r2SCANh gives Mg23SnW7MoO48 (space group P1) an energy of formation of -2.65 eV/atom.
r2SCAN gives Pd29Se4 (space group P-42m) an energy of formation of -0.07 eV/atom.
r2SCAN+rVV10 predicts that Cs2CuTaSe4 (space group P2/c) has an energy of formation of -1.16 eV/atom.
r2SCAN predicts that PbMg39O40 (space group Fmmm) has an energy of formation of -2.91 eV/atom.